{"compound": "I-43d Bi4Ge3O12(100) on I-42m Cu2ZnGeS4(001)", "method": "r2SCAN+rVV10 with HSE06 band edges", "remark": "this method missed its lab check", "conduction band offset of Bi4Ge3O12 with respect to Cu2ZnGeS4 [eV]": 0.51}
{"compound": "orthorhombic Si2N2O (110)/monoclinic Bi2O3 (010) heterostructure", "method": "r2SCAN+rVV10 with HSE06 band edges", "remark": "this method missed its lab check", "conduction band offset of Si2N2O with respect to Bi2O3 [eV]": 2.72}
{"compound": "cubic PbSe (100)/hexagonal LiO (10-12) heterostructure", "method": "r2SCAN+rVV10 with HSE06 band edges", "remark": "this method missed its lab check", "conduction band offset of PbSe with respect to LiO [eV]": -2.05}
{"compound": "R3m BaTiO3(11-20) on Pnma SnS(100)", "method": "r2SCAN+rVV10 with HSE06 band edges", "remark": "this method missed its lab check", "conduction band offset of BaTiO3 with respect to SnS [eV]": -0.27}